DFT results

r2SCAN meta-GGA run on La2AsSe (Pmmn) finished: lattice parameter a = 4.350 angstrom, length of lattice vector b = 6.148 angstrom, c = 8.720 angstrom, calculated density = 6.148 g/cm^3, mean nearest-neighbor separation = 3.039 angstrom
DFT (PBEsol) run on MoCo2Al3 (P4/mmm) finished: DOS within ~0.2 eV of E_F = 0.603 states/eV per atom
PBEsol+U+SOC run on U3O8 (P-31m) finished: magnetic moment per atom = 0.10 μB/atom
HSE06 hybrid DFT run on Ge3Se4 (Pbam) finished: calculated E_gap = 0.00 eV
r2SCAN meta-GGA run on LaSO (Cmce), -2.4% (010) biaxial strain (remark: doubtful) finished: direction-averaged hole mass m_h (harmonic mean) = 1.012 m_e
r²SCAN+rVV10 run on TiW2NiSi4 (Pm), -1.2% [010] uniaxial strain finished: volume = 13.5 Å³ per atom
r2SCAN meta-GGA run on Sc3CuPd (P2/m) finished: formation energy from the elements = -0.40 eV/atom
PET-OMat-S (machine-learned potential) run on Y2Mn2Ga2C (C2/m) finished: compression modulus = 97 GPa
MN12-L run on SrCuO6I (P-31c) (remark: doubtful: the average over energy may be far from the value at the Fermi level itself, and can even change the other way) finished: DOS within ~0.4 eV of E_F = 0.534 states/eV per atom
HSE06 hybrid DFT run on Ag2CuAu2 (I4mm) finished: volume = 16.5 Å³ per atom
DFT (PBEsol) run on Li2HgSiSe4 (Pmn2_1) finished: strong optical absorption onset E_onset at 10 μm⁻¹ = 2.271 eV, R at 589 nm = 28.46 %, refractive index at a wavelength of 589 nm = 3.261, optical constant k at λ = 589 nm = 0.278, refractive index at a wavelength of 193 nm = 2.133, optical constant k at λ = 193 nm = 1.722
DFT (PBEsol) run on BaMn2PAs (I4mm) finished: magnetic moment per atom = 0.59 μB/atom
r2SCAN meta-GGA run on ordered In0.6Ga0.4Sb (I-4m2), +1.5% [110]/[001] shear strain finished: energy difference ΔE with respect to the unstrained lattice = 0.733 meV/atom, shearing stress = 0.487 GPa
BLYP run on PtRh4 (I4/m) finished: volume = 15.2 Å³ per atom
DFT (PBEsol) run on MgV2O5 (Cmcm), uniaxial strain ∥ [001]: +2.4%, transverse dimensions constant (remark: doubtful) finished: direction-averaged hole mass m_h (harmonic mean) = 5.385 m_e
LDA+SOC run on Pt2S2SeTe (P21/m) finished: DOS within ~0.4 eV of E_F = 0.243 states/eV per atom
r2SCAN meta-GGA run on RuCu3Al4 (Cmmm) finished: calculated E_gap = 0.00 eV
DFT (PBEsol) run on PtAg3Cu4 (Pmm2) finished: volume = 13.9 Å³ per atom
r2SCAN meta-GGA run on Zr2V2Si3 (C2/m) finished: formation energy from the elements = -0.54 eV/atom
r2SCAN meta-GGA run on C15 TiCr2, external pressure of 4 GPa finished: DOS within ~0.2 eV of E_F = 0.494 states/eV per atom
r2SCAN meta-GGA run on Ta7Ni (Im-3m) finished: lattice parameter a = 6.490 angstrom, calculated density = 16.10 g/cm^3, mean nearest-neighbor separation = 2.810 angstrom, minimum first-shell distance around Ta = 2.810 angstrom, d_max from Ta to its first coordination shell = 2.810 angstrom
DFT-LDA run on Co3GeSi (Cmcm), antiferromagnetic order between adjacent (100) planes finished: calculated E_gap = 0.00 eV
PET-OMat-S (machine-learned potential) run on Ca2Pt2Li (Immm) finished: volume = 21.1 Å³ per atom
RPA@r²SCAN run on tetragonal Cr2B (remark: doubtful: it includes the strain energy of another functional's geometry) finished: formation energy from the elements = -0.38 eV/atom